DFT results

When Li2GaAlO4 in Pc (+3% biaxial strain in the (001) plane, other dimensions held) is calculated with DFT (PBEsol), the mean distance to the nearest neighbour is 1.866 Å, the shortest distance from O to its first shell of neighbours is 1.784 Å and the longest distance from O to its first shell of neighbours is 2.112 Å. We ran DFT (PBEsol) on Ba1 I1 P1 Zr1 in R3m (-2.4% biaxial strain in the (10-10) plane, other dimensions held) and found that its mean distance to the nearest neighbour is 2.793 Å, its shortest distance from I to its first shell of neighbours is 3.046 Å and its longest distance from I to its first shell of neighbours is 3.092 Å. When a nanosheet of antimony tritelluride (Sb$_2$Te$_3$) (+4% uniaxial strain in its plane, at right angles to a shortest lattice vector, other dimensions held) is calculated with DFT (LDA), the mean distance to the nearest neighbour is 2.892 Å, the height between the outermost atoms is 6.221 Å, the shortest distance from Sb to its first shell of neighbours is 2.824 Å and the longest distance from Sb to its first shell of neighbours is 3.313 Å. When a nanosheet of vanadium ditelluride (VTe$_2$) is calculated with DFT (PBE), the mean distance to the nearest neighbour is 2.724 Å, the height between the outermost atoms is 3.506 Å, the lattice constant a is 3.612 Å and the mean distance from the Te site to its 3 nearest neighbours is 2.724 Å. When ordered HfS$_{0.4}$Se$_{1.6}$ in P$\bar{3}$m1 (+3% biaxial strain in the (0001) plane, other dimensions held) is calculated with PBE+D3(BJ), the mean distance to the nearest neighbour is 2.657 Å, the shortest distance from S to its first shell of neighbours is 2.568 Å and the longest distance from S to its first shell of neighbours is 2.568 Å. When SnGeO4 in Cmmm (+2.25% shear strain between [100] and [001]) is calculated with DFT (PBEsol), the mean distance to the nearest neighbour is 1.927 Å, the shortest distance from O to its first shell of neighbours is 1.884 Å and the longest distance from O to its first shell of neighbours is 2.079 Å. When a nanosheet of Ge1 S1 Se1 Sn1 (+4% biaxial strain in its plane) is calculated with DFT (LDA), the mean distance to the nearest neighbour is 2.513 Å, the height between the outermost atoms is 2.582 Å, the shortest distance from Sn to its first shell of neighbours is 2.528 Å and the longest distance from Sn to its first shell of neighbours is 2.803 Å. We ran DFT (PBEsol) on TiPtAl2 in Pmn21 (on the lattice of TiNiAl2) and found that its mean distance to the nearest neighbour is 2.601 Å and its mean distance from the Pt site to its 12 nearest neighbours is 2.700 Å.